First-principles data

Task: estimate the LDA on r2SCAN+rVV10 geometries result for the short-circuited Ru/wz-AlN/Ru heterostructure with all layers (0001)-oriented (8 cation planes thick, hcp Ru strained to fit the film, abrupt single-domain model, with 1/3 N removed for each outermost cation at its top interface, polarized toward the top interface) (remark: not checked against measurements; includes any change in the interface's reconstruction).
Answer: energy change from the stoichiometric interface (relative to N2 at 0 K, uncorrected) 3.42 eV per N removed